Computed values

At the DD-PBE0 on HSE06 geometries level, phosphorus-site silicon in GaP (gallium phosphide) (charge 0, spin 1/2, about Cs symmetry, nucleus: P with 4 Ga at 2.34 to 2.37 Å, 3.91 Å from the atom with the most spin) (remark: probably depends on the cell's size; sensitive to the k-mesh; the isotropic part lacks core polarization) shows an isotropic hfcc a(³¹P) of 4.62 MHz and a ³¹P anisotropic hyperfine coupling constant b (A∥ = a + 2b) of 11.0 MHz.
According to DD-PBE0 on HSE06 geometries, a defect pair of phosphorus-site oxygen and phosphorus-site sulfur in InP (indium phosphide) (charge +1, spin 1/2, about Cs symmetry, nucleus: P with 4 In at 2.55 to 2.58 Å, 2.58 Å from the atom with the most spin, mean of 2 alike) (remark: this charge is never the stable one; the isotropic part lacks core polarization) has an isotropic hfcc a(³¹P) of 105 MHz and a ³¹P anisotropic hyperfine coupling constant b (A∥ = a + 2b) of 13.9 MHz.